Computed values

Compound, Case, Method, Remark, Ionisation energy [eV]
GeSe, "sheet, +2.25% uniaxial strain along a shortest lattice vector", PBE, -, 4.6
GeSb2Se2Te2, "two-dimensional structure, uniaxial ΔL/L0 = +1% along the in-plane direction orthogonal to a shortest lattice vector", LDA, doubtful, 4.6
SSeTi, "two-dimensional structure, using the SnSSe cell parameters", PBE, doubtful, 5.7
Ga2In2SSe3, "two-dimensional structure, biaxial in-plane strain ε = -0.75%", RPBE, doubtful, 5.7